Calculated properties

* Ge2PtSe5S [Cm]: r²SCAN-L hole mass (harmonic mean over directions) 0.546 m_e
* monoclinic HfO₄Sn [#15], +1.5% biaxial strain in the (100) plane, other dimensions held: r2SCAN energy relative to the unstrained cell 7.500 meV/atom, mean in-plane stress, positive in tension 6.792 GPa
* orthorhombic CrIrTe [#63]: rVV10 formation energy -0.17 eV per atom
* monoclinic Mo₅Ta₃ [#5]: AM05 density of states within about 0.2 eV of the Fermi level 0.517 states/eV per atom
* monoclinic In₃MgSc₂ [#10]: r2SCAN density of states within about 0.4 eV of the Fermi level 0.583 states/eV per atom
* trigonal As₂Sn₂Te₅ [#164], +1% biaxial strain in the (0001) plane: LDA calculated band gap 0.17 eV
* tetragonal ordered Ba₀.₅Sr₀.₅AgTeF [#99]: PBEsol elastic constant C13 41.07 GPa, elastic constant C33 54.57 GPa, elastic constant C44 22.98 GPa, Poisson's ratio (Hill average) 0.321, longitudinal speed of sound in a polycrystal 3.425 km/s, transverse speed of sound in a polycrystal 1.759 km/s
* orthorhombic ordered Sr₀.₂₅Ca₀.₇₅Te₀.₅S₀.₅ [#65], +1.5% biaxial strain in the (001) plane: WC calculated smallest direct gap 1.740 eV
* YZr2Rh3 [P4/mmm]: PBEsol formation energy -0.78 eV per atom
* tetragonal MoPt₄ [#87]: PBEsol volume 14.9 Å³ per atom
* monoclinic HfMo₂O₈ [#15], -1.5% uniaxial strain along [100]: HSE06 calculated smallest direct gap 4.553 eV, energy relative to the unstrained cell 0.871 meV/atom, uniaxial stress, positive in tension -1.380 GPa
* rhombohedral Se₂Te [#166], +0.5% uniaxial strain along [1-100]: optPBE-vdW energy relative to the unstrained cell 0.119 meV/atom, uniaxial stress, positive in tension 0.292 GPa
* tetragonal AlNi₂Pd [#123], -1% uniaxial strain along [001]: r2SCAN volume 12.2 Å³ per atom
* monoclinic Co₆Ni₂PtTi₃ [#12]: r2SCAN (remark: doubtful) mean distance from Pt to its 12 nearest neighbours 2.597 Å, mean distance from Ni to its 12 nearest neighbours 2.563 Å
* Mg2Hg2S3Se [P3m1]: PET-OMat-S (machine-learned potential) (remark: without LO-TO splitting) highest zone-center phonon frequency 339 cm⁻¹
* CdZnGeSe4 [I-4], +2.4% uniaxial strain along [100]: PBEsol energy relative to the unstrained cell 1.354 meV/atom, uniaxial stress, positive in tension 0.756 GPa